Si(100)-(2×1), with one OH and one H on each dimer, and every OH on the same side of the row, C atom (in a molecule with no bond to the surface; bonded to O and 2 C) of intact adsorbed acetone, coverage 0.85 per nm²
functional: PBEsol ΔSCF on r2SCAN+rVV10 geometries
remark: the surface is metastable, as it has a lower form; at best metastable, as a reacted form is lower; less sure, as electrons probably drifted into a level that the hole pulls down; a charge-transfer final state, so the main line may lie higher
C 1s BE (vs. E_vac of the adsorbate-free surface, one-point calibration to experiment): 291.71 eV

Ru(0001)-(2×2) with 0.25 ML of O in hcp sites, C atom (in C8H20N2Si; bonded to 2 H, N and C; C-N 1.47 Å, C-C 1.52 Å; one of 2 alike) of reacted SiH2(NEt2)2 (split into C8H20N2Si (on O and Ru) and 2 × H (on Ru)), 0.57 nm⁻² coverage
functional: PBEsol ΔSCF on r2SCAN+rVV10 geometries
remark: its lab check passed, but had no case like this; other products may be lower
C 1s binding energy (referenced to the Fermi level, calibrated to one measured line): 285.38 eV

α-cristobalite SiO2(101) slab with single (Q3) silanols at a coverage of 4.9 nm⁻², C atom (in C7H17HfN2O2; bonded to H and 2 O) of the adsorbed product of the step O-Hf(NEtMe)3* + HCOOH → O-Hf(NEtMe)2(O2CH)* + HNEtMe (earlier: Hf(NEtMe)4 binds at O-H and loses NEtMe as HNEtMe), 0.61 nm⁻² coverage
functional: HSE06 ΔSCF on r2SCAN+rVV10 geometries
remark: its lab check passed, but had no case like this; the product may have lower forms; less sure, as electrons probably drifted into a level that the hole pulls down
C 1s BE (vs. E_vac of the adsorbate-free surface, one-point calibration to experiment): 294.89 eV

Al(111) (clean surface), C atom (in CH3; bonded to 3 H, and to Al of the surface; one of 2 alike) of the adsorbed product of the step AlMe2* → AlMe* + Me* (earlier: AlMe3 monomer dissociates at its bond to Me), 0.91 nm⁻² coverage
functional: RPBE ΔSCF on r2SCAN+rVV10 geometries
remark: its lab check passed, but had no case like this; the product may have lower forms
C 1s binding energy (referenced to the Fermi level, calibrated to one measured line): 283.16 eV

pristine monoclinic HfO2(-111), C atom (bonded to 3 H and S) of intact adsorbed MeSH, 0.76 nm⁻² coverage
functional: r2SCAN ΔSCF on r2SCAN+rVV10 geometries
remark: its lab check passed, but had no case like this; at best metastable, as a reacted form is lower
C 1s BE (vs. E_vac of the adsorbate-free surface, one-point calibration to experiment): 290.96 eV

(-111)-oriented monoclinic ZrO2 after surface hydroxylation (4.5 × 10¹⁴ OH/cm² in bridging sites), C atom (bonded to 2 H, N and C) of intact adsorbed (3-aminopropyl)triethoxysilane, 0.75 nm⁻² coverage
functional: PBEsol ΔSCF on r2SCAN+rVV10 geometries
remark: its lab check passed, but had no case like this; a bond of the surface opens
C 1s BE (vs. E_vac of the adsorbate-free surface, one-point calibration to experiment): 290.55 eV

β-Si3N4 (0001) facet functionalized with NH2 at 6.0/nm² and NH at 6.0/nm², C atom (in a molecule with no bond to the surface; bonded to 3 H and N; one of 8 alike) of intact adsorbed Zr(NMe2)4, 0.67 nm⁻² coverage
functional: PBEsol ΔSCF on r2SCAN+rVV10 geometries
remark: its lab check passed, but had no case like this
C 1s BE (vs. E_vac of the adsorbate-free surface, one-point calibration to experiment): 289.83 eV

AlN(10-10) with one OH adsorbed at each top-layer Al site and one H at each top-layer N site, C atom (bonded to 3 H and Al; one of 3 alike) of intact adsorbed AlMe3, 1.08 nm⁻² coverage
functional: PBEsol ΔSCF on r2SCAN+rVV10 geometries
remark: its lab check passed, but had no case like this; the surface is metastable, as it has a lower form
C 1s BE (vs. E_vac of the adsorbate-free surface, one-point calibration to experiment): 287.51 eV

bare (010) face of beta-Ga2O3, C atom (in C4F5; bonded to F and 2 C, and to Ga of the surface) of reacted hexafluorobutadiene (split into F (on Ga) and C4F5 (on Ga and O)), 0.73 nm⁻² coverage
functional: PBEsol ΔSCF on r2SCAN+rVV10 geometries
remark: its lab check passed, but had no case like this; the surface is metastable, as it has a lower form; other products may be lower
C 1s BE (vs. E_vac of the adsorbate-free surface, one-point calibration to experiment): 292.60 eV

hydroxylated hexagonal La2O3(0001) (10.0 OH/nm²), C atom (in C9H24HfN3; bonded to 3 H and N; one of 3 alike) of the adsorbed product of the step O-H* + Hf(NEtMe)4 → O-Hf(NEtMe)3* + HNEtMe, 0.83 nm⁻² coverage
functional: PBEsol ΔSCF on r2SCAN+rVV10 geometries
remark: its lab check passed, but had no case like this; one of several forms of this termination; the surface is metastable, as it has a lower form; the product may have lower forms; a little less sure, as it converged slowly
C 1s BE (vs. E_vac of the adsorbate-free surface, one-point calibration to experiment): 289.24 eV

bare NiSi(010), in the setting Pnma, whose b is the shortest axis, C atom (bonded to 2 H, N and C; one of 4 alike) of intact adsorbed Hf(NEtMe)4, coverage 0.44 per nm²
functional: RPBE ΔSCF on r2SCAN+rVV10 geometries
remark: its lab check passed, but had no case like this; the thin slab distorts; the surface is metastable, as it has a lower form; the hole is probably overscreened in this small cell; a charge-transfer final state, so the main line may lie higher
C 1s binding energy (referenced to the Fermi level, calibrated to one measured line): 286.39 eV

hydroxyl-covered (0001) face of alpha-Al2O3 bearing 15.3 bridged OH groups per square nanometre, C atom (bonded to H and 2 C; one of 6 alike) of intact adsorbed Mg(EtCp)2, 0.73 nm⁻² coverage
functional: HSE06 ΔSCF on r2SCAN+rVV10 geometries
remark: its lab check passed, but had no case like this; partly dissociated, with a bond stretched by over 18%
C 1s BE (vs. E_vac of the adsorbate-free surface, one-point calibration to experiment): 286.76 eV

bare, unpassivated (10-10) GaN, C atom (bonded to 3 H and Si; one of 3 alike) of intact adsorbed SiMe3(NMe2), 1.01 nm⁻² coverage
functional: HSE06 ΔSCF on r2SCAN+rVV10 geometries
remark: its lab check passed, but had no case like this; at best metastable, as a reacted form is lower
C 1s BE (vs. E_vac of the adsorbate-free surface, one-point calibration to experiment): 289.36 eV

Co(0001) (clean surface), C atom (bonded to H and 2 N; C-N 1.32 to 1.34 Å) of intact adsorbed 1,2,4-triazole, 1.19 nm⁻² coverage
functional: RPBE ΔSCF on r2SCAN+rVV10 geometries
remark: its lab check passed, but had no case like this; a charge-transfer final state, so the main line may lie higher
C 1s binding energy (referenced to the Fermi level, calibrated to one measured line): 286.22 eV

hydroxyl-covered wurtzite-type ZnO(0001) bearing 5.6 bridge-bonded OH groups per square nanometer, C atom (in C4H10Al; bonded to 3 H and C; 4.0 Å above the adsorbate-free surface's top heavy atom) of reacted AlEt3 (split into C4H10Al (on O) and C2H5 (on Zn)), 0.92 nm⁻² coverage
functional: HSE06 ΔSCF on r2SCAN+rVV10 geometries
remark: its lab check passed, but had no case like this; the slab has an unscreened polarization field; the slab's own field lowers the top's lines by roughly 0.2 eV against the substrate's; other products may be lower
C 1s BE (vs. E_vac of the adsorbate-free surface, one-point calibration to experiment): 287.91 eV

OH-terminated amorphous InGaZnO4 (6.9 OH nm⁻²), C atom (bonded to 2 H, N and C; one of 4 alike) of intact adsorbed Hf(NEtMe)4, 0.43 nm⁻² coverage
functional: PBEsol ΔSCF on r2SCAN+rVV10 geometries
remark: its lab check passed, but had no case like this; one small patch, and a learned potential made the glass; the surface is metastable, as it has a lower form; at best metastable, as a reacted form is lower
C 1s BE (vs. E_vac of the adsorbate-free surface, one-point calibration to experiment): 290.20 eV

Cu(111) (clean surface), C atom (bonded to H, 2 C and Sc, and to Cu of the surface) of intact adsorbed ScCp3, 1.14 nm⁻² coverage
functional: RPBE ΔSCF on r2SCAN+rVV10 geometries
remark: its lab check passed, but had no case like this; partly dissociated, with a bond stretched by over 18%
C 1s binding energy (referenced to the Fermi level, calibrated to one measured line): 284.12 eV

Pt(111) (clean surface), C atom (bonded to H, N and C, and to Pt of the surface; one of 2 alike) of intact adsorbed pyridine, 0.94 nm⁻² coverage
functional: r2SCAN ΔSCF on r2SCAN+rVV10 geometries
remark: its lab check passed, but had no case like this
C 1s binding energy (referenced to the Fermi level, calibrated to one measured line): 284.94 eV

bare, unpassivated (110) GaAs, C atom (bonded to 3 H and Pt; C-Pt 2.06 Å; one of 2 alike) of intact adsorbed Pt(MeCp)Me3, 0.74 nm⁻² coverage
functional: HSE06 ΔSCF on r2SCAN+rVV10 geometries
remark: its lab check passed, but had no case like this; partly dissociated, with a bond stretched by over 18%; a charge-transfer final state, so the main line may lie higher
C 1s BE (vs. E_vac of the adsorbate-free surface, one-point calibration to experiment): 288.43 eV

Mo(110) (clean surface), C atom (in C14H20HfO; bonded to H and 2 C, and to 2 Mo of the surface; one of 3 alike) of reacted Hf(MeCp)2Me(OMe) (rearranged), 0.65 nm⁻² coverage
functional: PBEsol ΔSCF on r2SCAN+rVV10 geometries
remark: its lab check passed, but had no case like this; other products may be lower
C 1s binding energy (referenced to the Fermi level, calibrated to one measured line): 284.27 eV

hydroxylated anatase TiO2(001), with 4.7 terminal OH per nm², C atom (in C12H21O2Ti; bonded to 3 H and C; one of 5 alike) of the adsorbed product of the step O-H* + Ti(C5Me5)(OMe)3 → O-Ti(C5Me5)(OMe)2* + MeOH, coverage 0.78 per nm²
functional: HSE06 ΔSCF on r2SCAN+rVV10 geometries
remark: its lab check passed, but had no case like this; the real surface's full reconstruction is left out; the product may have lower forms
C 1s BE (vs. E_vac of the adsorbate-free surface, one-point calibration to experiment): 290.57 eV

fully NH-covered TiN(111), with NH on the N sites that continue the bulk lattice, C atom (in C4H13N2Si; bonded to 3 H and N; one of 4 alike) of the adsorbed product of the step N-H* + SiH(NMe2)3 → N-SiH(NMe2)2* + HNMe2, 1.08 nm⁻² coverage
functional: RPBE ΔSCF on r2SCAN+rVV10 geometries
remark: its lab check passed, but had no case like this; an idealized termination; the product may have lower forms; the hole is probably overscreened in this small cell
C 1s binding energy (referenced to the Fermi level, calibrated to one measured line): 286.82 eV

pristine (001) facet of C54-type TiSi2, C atom (in CH3O; bonded to 3 H and O) of reacted SiMe3(OMe) (split into C3H9Si (on Si and Ti) and CH3O (on Ti)), 0.64 nm⁻² coverage
functional: RPBE ΔSCF on r2SCAN+rVV10 geometries
remark: its lab check passed, but had no case like this; the thin slab distorts; the surface is metastable, as it has a lower form; other products may be lower
C 1s binding energy (referenced to the Fermi level, calibrated to one measured line): 286.54 eV

hydroxylated rutile SnO2(110) with terminal OH groups at 4.7 per nm² and bridging OH groups at 4.7 per nm², C atom (in C2F3O2; bonded to 3 F and C) of the adsorbed product of the step OH* + CF3COOH → O2CCF3* + H2O, 0.78 nm⁻² coverage
functional: PBEsol ΔSCF on r2SCAN+rVV10 geometries
remark: its lab check passed, but had no case like this; the product may have lower forms
C 1s BE (vs. E_vac of the adsorbate-free surface, one-point calibration to experiment): 296.94 eV